First-principles data

Calculations on YAl₃N₄ (#12) with SCAN (remark: doubtful: it includes the strain energy of another functional's geometry) yield an energy of formation of -1.43 eV/atom.